Computed values

| formula | space group | case | method | average phonon thermal conductivity at 300 K from Boltzmann transport with an ML potential [W/(m K)] | highest principal lattice thermal conductivity at 300 K from the Peierls–Boltzmann equation with a machine-learned force field [W/(m K)] | lattice contribution to the thermal conductivity at 300 K, minimized over direction (Boltzmann equation, ML interatomic potential) [W/(m K)] | MLIP-based Boltzmann-transport lattice thermal conductivity anisotropy (highest/lowest direction) at 300 K | directionally averaged lattice thermal conductivity κL of the isotopically pure crystal at 300 K from the phonon BTE with an ML potential [W/(m K)] | MLIP-BTE average phonon linewidth normalized by frequency at 300 K [%] |
|---|---|---|---|---|---|---|---|---|---|
| Si3As4 | P21/m | temperature: 300 | Boltzmann equation in PET-MAD, on a structure that the potential relaxed and DFT didn't | 12.88 | 28.72 | 1.89 | 15.23 | 12.95 | 0.36 |
| IrVB₂O₆ | R3̄ | temperature: 300, grain: 50 | Boltzmann equation in PET-OMat, on a structure that the potential relaxed and DFT didn't | 39.08 | 44.25 | 28.75 | 1.54 | 39.52 | 0.52 |
| Be₃PdTe₂Se₂ | P4₂/mmc | temperature: 300 | Boltzmann equation in PET-MAD, on a structure that the potential relaxed and DFT didn't | 14.38 | 19.04 | 5.08 | 3.75 | 16.47 | 0.87 |
| NiMnO3 | R-3 | temperature: 300 | Boltzmann equation in PET-OMat, on a structure that the potential relaxed and DFT didn't | 19.30 | 19.98 | 17.95 | 1.11 | 19.61 | 1.00 |